With PBEsol, we obtain for a neutral P vacancy (next to 1 Al and 3 Ga) in GaAl$_{2}$P$_{3}$ [P3m1] (calculated in a cell of 24 atoms) (remark: doubtful: the moment doesn't fit the electron count, so bands are partly filled on this k-mesh) a calculated widest band gap in the vicinity of the Fermi level of 0.286 eV and a calculated HOMO-LUMO gap of 0.000 eV. Calculations on a slab model of the (10-10) surface of Sc$_{3}$NiAl$_{3}$Si$_{2}$ (thickness t ≈ 11 Å (ordered-cell indices), Y substitution at the outermost Sc sites) with HSE06 yield an electron work function of 2.79 eV. With PBEsol+DMFT, we obtain for MnP-type PdSi [Pnma] a long-time d-shell moment in the paramagnet (maximum over sites) of 0.000 μ_B and a maximum instantaneous local moment of a d shell of 0.778 μ_B. Calculations on P substituting for Te (next to 1 Ca and 5 La) in CaLa4Te5 [I4/m] (1 in 15) with r²SCAN yield a substitutional energy of -0.24 eV. With PBEsol, we obtain for In$_{5}$SnAs$_{3}$Te [P1] a heat of formation of -0.14 eV atom⁻¹. Calculations on a two-dimensional (2D) nanosheet of SbSeCl [P2$_{1}$/m] (2 monolayers) with PBEsol+D3(BJ) yield an EA of 5.06 eV. Calculations on H2CoO2 [P-3m1] with r2SCAN+rVV10 yield a mean atomic volume of 7.6 Å³ per atom. Calculations on a neutral Zn vacancy (site 1 of 3) in ordered Mg$_{0.4}$Zn$_{0.6}$S$_{0.8}$Se$_{0.2}$ [Imm2] (30-site supercell, all Δμ = 0 relative to the elemental phases) with r²SCAN yield a defect formation enthalpy ΔH$_{f}$ of 4.56 eV.